DFT results

compound, space group, functional, highest principal lattice thermal conductivity at 300 K from the Peierls–Boltzmann equation with the HSE06 hybrid functional [W/mK]
AgCuZnSnSe4, I-4, HSE06, 2.46